- SnPbSeTe in P6_3mc: LDA (remark: without LO-TO splitting) highest zone-center phonon 188 cm-1
- Ta5Fe in P4/mmm, (100) biaxial strain, ε = +2.4%: PET-OMat-S (machine-learned potential) (remark: without LO-TO splitting) highest zone-center phonon 210 cm-1
- LaAgCuZn3 in Amm2: HSE06 density of states within about 0.4 eV of the Fermi level 0.410 states/eV per atom
- Sr2NiP in Amm2: SevenNet-0 (machine-learned potential) volume 26.2 Å³/atom
- Fe2BC in Amm2: WC formation energy 0.03 eV/atom
- Ag2Al2Se3Te in C2: r2SCAN+D3(BJ)-ATM calculated band gap 1.69 eV
- Li2Nb2Se3S in P3m1, +1.5% axial strain in the [11-20] direction: r²SCAN calculated smallest direct gap 1.128 eV
- Hf3CN2 in Immm: PET-OMAD-S (machine-learned potential) bulk modulus 252 GPa
- NiSi2 in Fm-3m, +3% uniaxial strain along [110], other dimensions held: GFN1-xTB (tight binding) (remark: without LO-TO splitting) highest zone-center phonon 181 cm-1
- MgZnSe2 in R-3m: WC bulk modulus 70 GPa
- IrRhIn2 in P4/mmm: SevenNet-0 (machine-learned potential) lowest optical phonon at the zone centre (negative if imaginary) 75.06 cm⁻¹
- Li3Cu in Pmm2: SOGGA formation energy 0.08 eV/atom
- Cu2InBS4 in I-4: DD-r2SCANH calculated band gap 2.51 eV
- Gd3ScO in Pm-3m: TM (remark: not the ground state) density of states within about 0.2 eV of the Fermi level 0.987 states/eV per atom, spin polarisation near the Fermi level -27.54 %, largest spin moment on one atom 6.887 μB
- YMg5 in P6/mmm: PBEsol density of states within about 0.2 eV of the Fermi level 0.583 states/eV per atom, Drude plasma energy (mean over directions) 4.338 eV, Drude plasma energy (in the basal plane) 4.015 eV, Drude plasma energy (along c) 4.921 eV, resistivity times mean free path, ρλ (mean over directions) 14.92 10⁻¹⁶ Ω m², resistivity times mean free path, ρλ (in the basal plane) 17.25 10⁻¹⁶ Ω m²
- ZnCu2SnTe3Se in Cm: r²SCAN volume 27.2 Å³/atom
- RbGeSbI6 in P312: SevenNet-0 (machine-learned potential) bulk modulus 7 GPa
- C3Ge2Si in Imm2: r²SCAN electron effective mass 0.39 m_e
- Cs2NaGaF6 in Fm-3m: B3LYP calculated band gap 8.37 eV
- Mg2Cu3As in R-3m: r2SCAN-L density of states within about 0.2 eV of the Fermi level 0.267 states/eV per atom
- Hf2AlN3 in Immm: PBEsol (remark: without LO-TO splitting) highest zone-center phonon 656 cm-1
- ZrTe2 in P63mc: LDA lowest optical phonon at the zone centre (negative if imaginary) 19.15 cm⁻¹
- Hf4RhAg in P4/mmm: PBEsol volume 19.1 Å³/atom
- AlBNAs in Pmm2: PBEsol volume 12.1 Å³/atom
- BaSrO4 in Cmmm: PBEsol (remark: doubtful: two programs disagree under PBEsol) static dielectric constant 20.9
- HfTi2GeC4 in P3m1: PBEsol calculated band gap 0.67 eV
- CsMgZn3As3 in Pmm2: r²SCAN density 4.976 g/cm³, mean distance to the nearest neighbour 2.688 Å, lattice constant a 4.198 Å, lattice constant b 4.285 Å, lattice constant c 10.72 Å, mean distance from the Mg site to its 9 nearest neighbours 2.860 Å
- Hf3ZrZn2In2 in I4mm: PET-OMAD-S (machine-learned potential) shear modulus (Hill average) 48.15 GPa, Young's modulus (Hill average) 125.2 GPa, highest zone-centre vibration of the computed cell 205.2 cm⁻¹, energy of mixing from Zr2ZnIn and Hf2ZnIn in the P4/mmm structure -1.591 meV/atom, Poisson's ratio (Hill average) 0.300, longitudinal speed of sound in a polycrystal 3.975 km/s
- Y2VAu3 in R-3m: HSE06 calculated band gap 0.00 eV
- Ir2CdGa in P4/mmm: MACE-MPA-0 (machine-learned potential) (remark: doubtful: it relaxed to a cell whose proportions differ from the given one's by over 8%) elastic constant C44 81.71 GPa, Poisson's ratio (Hill average) 0.331, longitudinal speed of sound in a polycrystal 4.091 km/s, transverse speed of sound in a polycrystal 2.055 km/s, elastic Debye temperature 274.3 K
- InGaAl2As2Sb2 in P2: MS2 hole mass (harmonic mean over directions) 0.165 m_e
- BaTaRuAs2 in I-4m2: HSE06 (remark: doubtful: it includes the strain energy of another functional's geometry) formation energy -0.80 eV/atom